Calculated properties

PdNiCuSe4 (space group Imma) was studied in HSE, where its calculated band gap E_g equals 0.00 eV. Within r²SCAN, Ta6RhAu (space group Pm-3) is found to have a calculated band gap E_g of 0.00 eV. Measurements on CoSc (Pm-3m) find a band gap of 0 eV (CsCl type, a metal, no gap). CoSc (space group Pm-3m) was studied in r²SCAN, where its calculated band gap E_g equals 0.00 eV. Within HSE, CrV2P3O12 (space group C2/c) is found to have a calculated band gap E_g of 2.33 eV. Within HSE, VMgY2O6 (space group R-3) is found to have a calculated band gap E_g of 2.78 eV. Within HSE, FeAlO(PO4) (space group P21/c) is found to have a calculated band gap E_g of 3.94 eV. Within r²SCAN, Sc3La (space group Imm2) is found to have a calculated band gap E_g of 0.00 eV. Fr4ZnAs2 (space group R-3m) was studied in r²SCAN+rVV10, where its calculated band gap E_g equals 0.53 eV. MgGeAs2 (space group I-42d) was studied in HSE, where its calculated band gap E_g equals 1.51 eV. WCu3Te4 (space group P-43m) was studied in HSE, where its calculated band gap E_g equals 0.00 eV. Within HSE, HfCrCa2O6 (space group P21/c) is found to have a calculated band gap E_g of 2.28 eV. rock-salt YSb (space group Fm-3m) was studied in HSE, where its calculated band gap E_g equals 0.00 eV. Within r²SCAN+rVV10, C12H11N3 (space group P21) is found to have a calculated band gap E_g of 2.51 eV. Within HSE, NaPmS2O8 (space group P21/m) (remark: 4f levels left out) is found to have a calculated band gap E_g of 7.17 eV. SnPt2Pd6 (space group C2/m) was studied in HSE, where its calculated band gap E_g equals 0.00 eV. Within HSE, ZrAsSe (space group P4/nmm) is found to have a calculated band gap E_g of 0.00 eV. Within HSE, C9H10CoO9 (space group P-1) is found to have a calculated band gap E_g of 3.68 eV. Within HSE, BiBa4AsCl2 (space group P2/m) is found to have a calculated band gap E_g of 1.20 eV. K2Cm2Ti3O10 (space group I4/mmm) was studied in HSE, where its calculated band gap E_g equals 3.46 eV. CrAlNa2F8 (space group Cmmm) was studied in HSE, where its calculated band gap E_g equals 5.17 eV. LiGaSe2O8 (space group C2/m) was studied in HSE, where its calculated band gap E_g equals 4.63 eV. Within HSE, MnLiCsSe2 (space group I-4m2) is found to have a calculated band gap E_g of 3.22 eV. Within GW (G₀W₀@r²SCAN), fergusonite LuNbO4 (space group C2/c) is found to have a calculated band gap E_g of 5.72 eV. C12H12Cl4N2Pt (space group P-1) was studied in HSE, where its calculated band gap E_g equals 2.07 eV.